Simulation summary

formula & system & functional & remark & result \\
\hline
SiH2SiH2 adsorbed on Si-terminated ZrSi2(021) (axes c < a < b) & - & rev-vdW-DF2 & - & net Bader charge on the adsorbate -0.35 e; work function change on adsorption (one adsorbate per 0.92 nm²) -0.49 eV; highest harmonic wavenumber of the adsorbate 2127 cm-1 \\
benzotriazole adsorbed on TiN(111), with a full layer of O in the places of the next N, and H on one O in three & coverage 1.08 × 10¹⁴ cm⁻², molecular state & r²SCAN+rVV10 & an idealized termination & net Bader charge on the adsorbate 0.04 e; work function change on adsorption 0.11 eV \\